substrate-free Hf₀.₅Zr₀.₅O₂ film 6 cation layers thick, cut parallel to the (101) plane of the tetragonal P42/nmc crystal, indexing cell: 3.6 × 3.6 × 5.2 Å, cation order: alternating Hf/Zr planes, H₂O coverage: 2 per 45 Å² cell on each face by r²SCAN+rVV10 (remark: not checked against measurements; sensitive to the arrangement of H) → mean d(cation–OH) for OH bonded to 2 cations on the face with higher E_vac 2.16 Å, avg. Bader charge of 2-fold cation-coordinated OH on the slab face with higher E_vac -0.68 e, mean d(cation–OH) for OH bonded to 3 cations on the face with higher E_vac 2.33 Å, avg. Bader charge of 3-fold cation-coordinated OH on the slab face with higher E_vac -0.69 e
the gas-phase reaction SiH2(NMe2)2 → SiH3(NMe2) + MeN=CH2 by ωB97M-V//PBE0-D3(BJ) (remark: not checked against measurements) → ΔrH(298 K) 162.7 kJ/mol, ΔG_rxn at 298 K and 1 bar 111 kJ/mol, ΔG_rxn at 500 K and 1 bar 73 kJ/mol, ΔG_rxn at 700 K and 1 bar 36 kJ/mol
Y on Hf's site in a stack of monoclinic HfO2(010) between TiN(001) electrodes, 2.8 Å from the electrode's outer plane at interface 1, at a site bonded to 7 O, 9.4×10¹³ per cm² by LAK (remark: one site in one model; only its sign was checked against measurements) → electron injection barrier shift (positive = EWF increase) 0.26 eV
orthorhombic GePtY [No. 62], r2SCAN cell and atomic positions, with c > a > b by HSE → specific Sharvin conductance, (001) plane 0.330 ×10¹⁵ S/m², specific Sharvin conductance, (100) plane 0.385 ×10¹⁵ S/m², specific Sharvin conductance, (010) plane 0.540 ×10¹⁵ S/m², specific Sharvin conductance, (110) plane 0.499 ×10¹⁵ S/m², specific Sharvin conductance, (101) plane 0.364 ×10¹⁵ S/m², specific Sharvin conductance, (011) plane 0.501 ×10¹⁵ S/m²